compound, case, method, Ga–I separation for the bond created by the reaction [Å], Mayer bond order (MBO) of the Ga–I bond created during the reaction
product complex for the gas-phase ligand-exchange reaction TiI₄ + Ga(CH₃)₃ → Ti(CH₃)I₃ + Ga(CH₃)₂I, spin-zero state, ωB97X-D3(BJ), 2.66, 0.54